Calculated properties

## η-Ta2N3, (001) surface, slab thickness = 8.1 Å
DFT-PBE results
density of states within about 0.2 eV of the Fermi energy: 0.193 states/eV per atom

## SnAlAu2 [No. 187], (11-20) surface, slab thickness = 8.2 Å
DFT (LDA) results
density of states within about 0.2 eV of the Fermi energy: 0.338 states/eV per atom

## TaTi2C3 [Immm], (010) surface, 8.8 Å film
DFT-PBE results
density of states within about 0.2 eV of the Fermi energy: 0.231 states/eV per atom

## In2AuNi3 [No. 107], (100) surface, slab thickness = 3.9 Å
DFT-PBEsol results
density of states within about 0.2 eV of the Fermi energy: 0.998 states/eV per atom

## PtSeTe [No. 164], (10-10) surface, slab thickness = 6.8 Å
DFT-PBE results
density of states within about 0.2 eV of the Fermi energy: 0.166 states/eV per atom

## FeS [No. 129]
DFT-PBE results
density of states within about 0.2 eV of the Fermi energy: 0.529 states/eV per atom
average Fermi velocity: 3.139 10⁵ m/s

## FeSb2 [No. 58], (001) surface, slab thickness = 7.8 Å
DFT-PBEsol results
remark: doubtful
density of states within about 0.2 eV of the Fermi energy: 0.889 states/eV per atom

## PtIrGe2 [No. 31], (100) surface, slab thickness = 5.5 Å
DFT-r2SCAN results
remark: doubtful
density of states within about 0.2 eV of the Fermi energy: 0.474 states/eV per atom